Calculated properties

- NbVO5 [Cm], (010) surface, 5.5 Å film: r2SCAN ionisation energy 6.88 eV